perovskite NdScO3(001)/perovskite YScO3(001) was studied in r2SCAN+rVV10 with HSE06 band edges (remark: 4f levels left out), where its valence band discontinuity ΔEv (positive if higher in NdScO3) equals -0.17 eV and its conduction band discontinuity ΔEc (positive if higher in NdScO3) equals -0.35 eV.
Fe(110) on a baddeleyite-structured HfO2(−111) substrate was studied in r2SCAN+rVV10 with HSE06 band edges, where its Schottky barrier height for electrons equals 1.90 eV.
P63/mmc Nb2AlC(0001) on Pnma PdSi(111) was studied in r2SCAN+rVV10, where its work of separation per unit area equals 4.56 J/m², its shortest nearest-neighbor distance across the interface equals 2.52 Å and its Φ(Nb2AlC) − Φ(PdSi) equals 0.03 eV.
Ge substituting for Ga or In at the TiN(001)/In0.5Ga0.5As(001) interface (1.44·10¹⁴ at./cm²) was studied in HSE06 hybrid DFT (remark: the Fermi level reaches a band edge; an idealized interface; the same calculation in r2SCAN failed its lab check on Si and Ge), where its barrier height for electrons (ΦB,n) equals -0.34 eV and its p-type Schottky barrier height equals 0.97 eV.
an InxAl1−xAs (x = 0.6875)/Al0.875Ga0.125As0.6875Sb0.3125 heterostructure grown on InP(001) was studied in HSE06+SOC, where its conduction band discontinuity ΔEc (positive if higher in Al0.875Ga0.125As0.6875Sb0.3125) equals 0.581 eV, its valence band discontinuity ΔEv (positive if higher in In0.6875Al0.3125As) equals -0.063 eV, its calculated Eg(In0.6875Al0.3125As) equals 1.003 eV and its calculated Eg(Al0.875Ga0.125As0.6875Sb0.3125) equals 1.521 eV.
an InAs/ZnTe heterostructure grown on InAs(110) was studied in HSE06+SOC (remark: this method failed a lab check: barrier for electrons), where its conduction band discontinuity ΔEc (positive if higher in ZnTe) equals 1.566 eV.
the TaB2/O-terminated diamond(100) interface was studied in r2SCAN meta-GGA, where its specific interfacial energy equals -3.59 J/m².
Sr0.8Zr0.2O1.2/GaN was studied in r2SCAN with hybrid band edges (remark: a learned potential made the glass), where its valence band discontinuity ΔEv (positive if higher in GaN) equals 0.273 eV.
Within r2SCAN+rVV10 with HSE06 band edges, I41/amd Mo2N(001) on Pnma SrZrO3(010) (remark: this method failed a lab check: a barrier's change between two metals on one substrate) is found to have a Schottky barrier height for electrons of 1.43 eV and a Schottky barrier height for holes of 3.87 eV.
the PdZn/Ge(110) interface was studied in r2SCAN meta-GGA, where its specific interfacial energy equals 0.78 J/m².
Within r2SCAN+rVV10, the 2D heterostructure WSeS/MoxW1−xSe2 (x = 0.5) is found to have a binding energy Eb of 17.51 meV/Å², a separation between the two sheets of 3.467 Å and an interface dipole of 0.028 eV.
ZrCu5 on 4H-SiC(000-1) was studied in r2SCAN meta-GGA, where its specific interfacial energy equals 1.56 J/m².
Within r2SCAN meta-GGA, crystalline Nb3ZrN4 on amorphous HfO2 with 7 O/nm² between them (remark: a learned potential made the glass; this method failed its lab check) is found to have a gate electrode EWF of 4.870 eV.
Within r2SCAN+rVV10 with HSE06 band edges, Ce(111) on Ta2O5(100) (B-type pentoxide structure) is found to have a Schottky barrier height for electrons of 0.24 eV.
In experiments on Ti on CdTe, the Schottky barrier for holes is 1.15 eV. Ti on CdTe(110) was studied in r2SCAN with HSE06 band edges (remark: this method failed a lab check: a barrier's change between two contacts on one III–V crystal; this method failed a lab check: a barrier's change between two nitrides or other such compounds on Si or Ge), where its Schottky barrier height for electrons equals -0.15 eV and its Schottky barrier height for holes equals 1.39 eV.
Within r2SCAN+rVV10, Al(111) on an YF3(010) substrate (remark: this method failed a lab check: a work of adhesion's change between two substrates) is found to have an interface separation energy of 0.27 J/m², a work of adhesion Wad (at most 2γ_metal) of 0.27 J/m² and an equilibrium wetting angle θeq of 138 degrees.